First-principles data

ZB InP, Au_In | HSE06 hybrid DFT (remark: may be too deep) | zero phonon line (hole capture at charge -2) 0.88 eV | relaxation energy (hole capture at charge -2) 0.13 eV | mean phonon energy (hole capture at charge -2) 24 meV | lower bound on the Huang Rhys factor (hole capture at charge -2) 5.5 | classical barrier to nonradiative capture (hole capture at charge -2) 1.03 eV | emission peak if radiative (hole capture at charge -2) 0.74 eV
(101)-oriented α-cristobalite SiO2 with a single-silanol surface concentration of 4.9 × 10¹⁴ cm⁻², N atom (in C8H19MoN2O; bonded to C and Mo; accepting an H bond from O) of the adsorbed product of the step O-Mo(NtBu)2(NMe2)* + H2O → O-Mo(NtBu)2(OH)* + HNMe2 (earlier: Mo(NtBu)2(NMe2)2 binds at O-H and loses NMe2 as HNMe2), 0.61 nm⁻² coverage | HSE06 ΔSCF on r2SCAN+rVV10 geometries (remark: not checked against measurements; the product may have lower forms) | core-level N 1s binding-energy shift (relative to N bonded to C and Mo in gaseous Mo(NtBu)2(NMe2)2) 0.88 eV
Si(110) with a full monolayer of H, one bound to each top Si atom, F atom (bonded to Si of the surface; one of 2 alike) of reacted XeF2 (split into Xe (with no bond to the surface) and 2 × F (on Si)), 0.80 nm⁻² coverage | r2SCAN ΔSCF on r2SCAN+rVV10 geometries (remark: its lab check passed, but had no case like this; other products may be lower) | core-level F 1s binding energy (from the vacuum level of the adsorbate-free surface, calibrated to one measured line) 690.07 eV
CHOH(a) → COH(a) + H(a) on NiAl(110)-Al/Ni | rev-vdW-DF2 (remark: not checked against measurements) | reaction energy (each species adsorbed separately) -0.02 eV
gaseous C2H3Cl, name: chloroethylene | PBE0-D3(BJ)//ωB97X-D3(BJ) (remark: not checked against measurements; not a one-electron transition, so may not be a spectrum's first strong band; the ion is at best metastable) | anion vertical detachment energy (the anion is in loosely held pieces) 3.64 eV
zinc-blende InAs (F-43m), Sb_As, charge q = 0, n_def = 1×10²⁰ cm⁻³ | HSE06 (partly with r2SCAN force constants) + T-matrix and Boltzmann transport (remark: the same calculation in r2SCAN missed its lab check) | mean phonon-defect scattering rate from the mass change alone (0.5 THz) 0.0096 ns⁻¹ | mean phonon-defect scattering rate from the mass change alone (1 THz) 0.27 ns⁻¹ | mean phonon-defect scattering rate from the mass change alone (1.5 THz) 4.3 ns⁻¹ | mean phonon-defect scattering rate from the mass change alone (2 THz) 2.6 ns⁻¹
amorphous InGaZnO4, O atom (bonded to 1 In, 1 Ga and 1 Zn; 3.59 Å from the defect) at an O vacancy holding two H (charge +2; as one H on metal and a hydroxyl; the missing O was bonded to 3 In and 1 Ga; nearest metals In at 2.1 Å, In at 2.2 Å, Ga at 2.3 Å, In at 2.4 Å and Ga at 3.4 Å) | r2SCAN meta-GGA (remark: not checked against measurements; a learned potential made the glass; without the cell's charged background, about 0.2 eV higher per unit of positive charge; with the core hole its sign may differ) | initial-state O 1s binding-energy shift (relative to its element's mean in the defect-free film) -0.03 eV | initial-state O 1s binding-energy shift (relative to the same atom without the defect) 0.22 eV
WSi2 (I4/mmm), C11b structure, in biaxial tension in (001), equal strains in the plane, free along its normal | RPBE | mean in-plane true stress (at 12% biaxial strain) 33.2 GPa
beta-Si3N4, P_Si | r2SCAN meta-GGA | Bader charge of the P atom (defect charge +1) 3.61 e | Bader charge of the P atom (defect charge -1) 2.06 e | Bader charge of the P atom (defect charge -3) 0.62 e
amorphous In-Zn mixed oxide with a molar In-to-Zn ratio of 5:1, In atom (bonded to 5 O; 2.97 Å from the defect) at an O vacancy holding two H (charge 0; as two H on metals; the missing O was bonded to 4 In and 1 Zn; nearest metals Zn at 1.7 Å, In at 2.4 Å, In at 2.6 Å, In at 2.7 Å and In at 2.7 Å) | r2SCAN meta-GGA (remark: not checked against measurements; a learned potential made the glass; with the core hole its sign may differ) | initial-state In 1s binding-energy shift (relative to its element's mean in the defect-free film) -0.02 eV | initial-state In 1s binding-energy shift (relative to the same atom without the defect) 0.19 eV
CoAl (Pm-3m), free-standing wire, 0.93 nm across and running along [110],, 24 atoms per unit cell, composition Al12Co12, T = 300 K, transport along the wire axis | DFT (PBEsol) (remark: not checked against measurements) | ballistic conductance 6.18 G₀ | ballistic conductance per cross-sectional area 0.708 ×10¹⁵ S/m² | ratio to the bulk's ballistic conductance per area 1.62 | ratio to the bulk's conductivity (at the same constant relaxation time) 1.10 | share of the ballistic conductance in the majority spin channel 47 %
AlN with dual cation substitution by Mg (16.7%) and Ta (8.33%) in the layered-hexagonal (h-BN-type) phase, layers held planar, +2% biaxial strain relative to the wurtzite phase's (0001) plane, one Al36Mg8Ta4N48 SQS cell | r2SCAN+rVV10 (remark: not checked against measurements) | energy relative to the wurtzite film 181.0 meV per formula unit
4H-SiC, B_Si-B_Si pair, 4H polytype, charge -1, spin 1/2, on the hexagonal site of Si and the hexagonal site of Si, about C1 symmetry, nucleus: B with 3 C at 1.65 to 1.66 Å, part of the defect, 2.5 Å from the atom with the most spin | HSE06 hybrid DFT | quadrupole coupling eQVzz/h of ¹¹B 3.84 MHz | field-gradient asymmetry η 0.03 | net spin on the atom (in its Voronoi cell) 0.047 electrons | net p spin on the atom (in its PAW sphere) 0.012 electrons
gaseous TiF3(OH), name: trifluoro(hydroxo)titanium | ωB97X-D3(BJ) | Hirshfeld charge on the Ti atom 0.80 e | Hirshfeld charge on each F atom -0.23 e | Hirshfeld charge on the hydroxo ligand -0.12 e
O-deficient monoclinic HfO2 (P21/c) with 1.56% of O sites vacant and uncompensated, Hf32O63 cell at its equilibrium lattice parameters | HSE06 hybrid DFT (remark: not checked against measurements) | calculated band gap (counting any defect levels) 2.7 eV
amorphous In-Ga-Zn oxide (In:Ga:Zn = 2:3:1), 102 O atoms, defect-free, quenched sample 2 | r2SCAN meta-GGA (remark: such values missed their lab check; a learned potential made the glass) | mean size of the quadrupole coupling C_Q of ¹⁷O (over all) 4.17 MHz | mean size of the quadrupole coupling C_Q of ¹⁷O (over the 64 bonded to 3 metals) 5.03 MHz | mean size of the quadrupole coupling C_Q of ¹⁷O (over the 37 bonded to 4 metals) 2.63 MHz
atomic Si on the Si-terminated TaSi2(10-12) surface, slab cell with a surface area of 1.53 nm² | r2SCAN+rVV10//rev-vdW-DF2 (remark: not checked against measurements) | mean formation energy per adsorbate (0.7 per nm², against SiH4(g) and H2(g)) -0.26 eV | mean formation energy per adsorbate (3.9 per nm², against SiH4(g) and H2(g)) -0.36 eV | mean formation energy per adsorbate (5.9 per nm², against SiH4(g) and H2(g)) -0.29 eV | mean formation energy per adsorbate (7.9 per nm², against SiH4(g) and H2(g)) -0.23 eV | mean formation energy per adsorbate (13.8 per nm², against SiH4(g) and H2(g)) -0.05 eV
P21/c monoclinic phase of ZrO2 with Lu dopants at 6.25% of cation sites and charge-neutralizing O vacancies at 1.56% of sites, epitaxially strained to the (001) plane of the polar phase at +2% biaxial strain, in its own lowest-energy orientation, single Zr30Lu2O63 SQS | r2SCAN+rVV10 | density 5.993 g/cm³ | effective polar phonon frequency 347 cm-1
gas-phase dissociative electron attachment e⁻ + Cu(NH2)(acac) → Cu(acac)⁻ + NH2, acac: acetylacetonato | PBE0-D3(BJ)//ωB97X-D3(BJ) (remark: not checked against measurements; the double hybrid and the other functionals disagree) | thermochemical threshold energy at 0 K 2.07 eV
isolated nitrogen adatom on an unsupported 2H-MoS2 monolayer | HSE06 hybrid DFT | most stable charge with Fermi level in mid gap 0.00 e | highest stable charge 1 e | lowest stable charge -1 e
8-formula-unit anatase TiO2 cell containing 1 substitutional Y_Ti and 1 interstitial Li_i, lowest-energy config. found, stress = 0, SG P1, ideal anatase axes, a ≤ b, single domain, const. strain, T = 0 K | r2SCAN+rVV10 with PBEsol's Born charges and ε∞ (remark: this method missed its lab check; functionals give different space groups; the cell is polar, so this may be a frozen ferroelectric's response) | lowest principal static permittivity 20.9 | middle principal static permittivity 37.4 | highest principal static permittivity 77.4
cleavage of adsorbed CH3CC into CH3C* and C* at the γ-TiAl(110) surface terminated by Al atoms | harmonic transition-state theory on r2SCAN+rVV10//rev-vdW-DF2 (remark: the same calculation in rev-vdW-DF2 missed its lab check on barriers; the slab's lower magnetic state isn't used) | log10 of the forward rate constant in s⁻¹ (200 °C) -0.1 | log10 of the forward rate constant in s⁻¹ (300 °C) 2.2 | log10 of the forward rate constant in s⁻¹ (400 °C) 3.8 | log10 of the backward rate constant in s⁻¹ (300 °C, per site at unit coverages) 1.2
clean TiN(100) surface, reaction [CH3S]* + MoCl5 → Cl* + [CH3S]MoCl4 at a full inhibitor layer of methanethiol (bound by MeSH → CH3S* + ½ H2; 6.2 per nm²), in-plane cell area 1.78 nm² | optB88-vdW//r2SCAN+rVV10 (remark: not checked against measurements; other bonds change too) | reaction energy (from the separated reactants to the separated products) -0.30 eV
Ir(111), with a quarter layer of O in fcc hollows (2×2), C atom (in C4H10AlO; bonded to 3 H and C; C-C 1.52 Å) of reacted AlMe2(OiPr) (split into C4H10AlO (on Ir and O) and CH3 (on O)), coverage 0.98 per nm² | PBEsol ΔSCF on r2SCAN+rVV10 geometries (remark: not checked against measurements; other products may be lower) | core-level C 1s binding-energy shift (relative to C bonded to 3 H and C in gaseous AlMe2(OiPr), after adding the adsorbate-free surface's work function) -0.41 eV